At the PBEsol ΔSCF on r²SCAN+rVV10 geometries level, an N atom (bonded to H and 2 C, and to Si of the surface; donating an H bond to N) of intact adsorbed HNMe2 on bare β-Si3N4(0001) (coverage 0.67 per nm²) (remark: its lab check passed, but had no case like this; the surface is metastable, as it has a lower form) shows an E_B(N 1s) (adsorbate-free surface E_vac = 0, calibrated to one experimental line) of 406.34 eV and a N 1s binding energy shift relative to the substrate peak of 3.52 eV.